First-principles data

r2SCAN+rVV10 run on trigonal RbHgSbCl6 (space group P312) finished: electric field gradient Vzz at Hg = 0.53 ×10²¹ V/m², mercury electric field gradient (EFG) asymmetry parameter = 0.00
r2SCAN+rVV10 with HSE06 band edges run on Cmcm tin selenide (010) deposited on I4mm PZT 50/50 (110) [perovskite (100)] finished: conduction band offset of SnSe with respect to Pb2ZrTiO6 = -0.80 eV